Calculations on Sn substituting for Te (next to 1 Ti and 2 Zr) in ZrTiTe4 (P2/m) (1 in 16) with r2SCAN (remark: doubtful: it includes the strain energy of another functional's geometry) yield an energy of substitution of 2.33 eV. With PET-MAD-S 1.6 (machine-learned potential), we obtain for the point defect S_Se (site 2 of 5) in Cd5ZnSe5Te (#1) (on 1 of 10 sublattice sites) an energy of substitution of -0.12 eV. Calculations on the point defect Mn_Ti (6-fold site) in Ti3Fe4P4 (#71) (on 1 of 9 sublattice sites) with PBEsol yield an energy of substitution of 2.51 eV. Calculations on Se substituting for Sb in Al4As3Sb (I-42m) (1 in 4) with r2SCAN+D3(BJ) (remark: doubtful: it includes the strain energy of another functional's geometry) yield an energy of substitution of -0.21 eV. With SevenNet-l3i5+D3(BJ) (machine-learned potential), we obtain for S substituting for N (site 3 of 3) in Sc3Al2N5 (R-3m) (1 in 20) an energy of substitution of 1.46 eV. Calculations on Al substituting for Hg (site 1 of 3) in Cd3Hg3S5Se (P1) (1 in 9) with r2SCAN+D3(BJ)+SOC (remark: doubtful: it includes the strain energy of another functional's geometry) yield an energy of substitution of -1.75 eV. Calculations on the point defect Cl_F (3-fold site) in β-BaZrF6 (on 1 of 24 sublattice sites) with r2SCAN yield an energy of substitution of 2.83 eV. Calculations on La substituting for Ba (site 2 of 2) in 6H-BaFeO3 (P63/mmc) (1 in 6) with LDA (remark: doubtful: it includes the strain energy of another functional's geometry) yield an energy of substitution of -2.26 eV. Calculations on the point defect Sn_Ti in TiPd2 (#139) (on 1 of 9 sublattice sites) with PBEsol yield an energy of substitution of 0.28 eV. With PBEsol, we obtain for the point defect Cl_S (next to 3 Cu and 1 Ge) in Cu2GeS3 (#44) (on 1 of 15 sublattice sites) an energy of substitution of 0.44 eV. Calculations on the point defect W_Ag in chalcopyrite AgAlTe2 (on 1 of 8 sublattice sites) with r2SCAN+D3(BJ) (remark: doubtful: a missing or small moment may come from starting with too little spin, or none) yield an energy of substitution of 5.08 eV. With PBEsol, we obtain for the point defect Mn_Sc (14-fold site) in Mg5Sc3 (#65) (on 1 of 12 sublattice sites) an energy of substitution of 1.28 eV. Calculations on Li substituting for Cu (4-fold site) in Cu5ZnO8 (I-4m2) (1 in 10) with r2SCAN (remark: doubtful: it includes the strain energy of another functional's geometry) yield an energy of substitution of -1.84 eV. With PBEsol, we obtain for the point defect Cl_Se (site 1 of 2) in SrCa5Se6 (#12) (on 1 of 18 sublattice sites) (remark: doubtful) an energy of substitution of 0.26 eV. Calculations on the point defect I_Te in LaBiTe (#129) (on 1 of 8 sublattice sites) with r2SCAN (remark: doubtful) yield an energy of substitution of -0.43 eV. With PBEsol, we obtain for Pb substituting for In (site 3 of 5) in In5Ga2P7 (P1) (1 in 10) an energy of substitution of 1.49 eV.